Calculated properties

With DFT-r2SCAN, we obtain for Ba4Zn (space group No. 221) a mean interband ε2 from 800 to 2500 nm of 25.
Calculations on BaGaAlS4 (space group No. 125) with r²SCAN+rVV10 shifted to the HSE06 gap yield an onset of direct absorption at 1 per μm of 4.46 eV, a calculated onset above band gap of 0.64 eV, an onset of direct absorption at 10 per μm of 4.82 eV, a direct absorption at 589 nm of 0.00 per μm and an efficiency of an ideal solar cell 0.5 μm thick by direct absorption of 0.0 %.
Calculations on Mn2FeMoO6 (space group No. 1) with r²SCAN+U yield a hole mass (at 25° from c) of 2.3 m_e, a hole mass (at 29° from b) of 3.8 m_e and a hole mass (at 36° from the normal to the bc plane) of 10 m_e.
With DFT-r2SCAN, we obtain for NbVGaC (space group No. 187) a states at the Fermi level of 0.46 per eV per atom.
Calculations on C7H6S4 (space group P21/c) with r²SCAN+rVV10 yield an electron density of states mass of 4.6 m_e, an effective density of conduction states at 300 K of 2.5e+20 per cm³, a distance to the next conduction band of 0.14 eV, a hole mass of 4.1 m_e, a hole density of states mass of 5.2 m_e and an effective density of valence states at 300 K of 3e+20 per cm³.
Calculations on CaAl2Sb2O7 (space group No. 155) with r²SCAN shifted to the HSE06 gap yield an onset of direct absorption at 1 per μm of 4.65 eV, a calculated onset above band gap of 0.34 eV, an onset of direct absorption at 10 per μm of 4.66 eV, a direct absorption at 589 nm of 0.00 per μm and an efficiency of an ideal solar cell 0.5 μm thick by direct absorption of 0.0 %.
With DFT-r2SCAN, we obtain for Mg2Si2As3P (space group No. 5) an electron density of states mass of 0.35 m_e, an effective density of conduction states at 300 K of 5.3e+18 per cm³, a distance to the next conduction band of 0.94 eV, a hole mass of 0.45 m_e, a hole density of states mass of 0.44 m_e and an effective density of valence states at 300 K of 7.2e+18 per cm³.
With DFT-r2SCAN, we obtain for Sr2BiTiO6 (space group No. 148) an energy of formation of -2.63 eV per atom.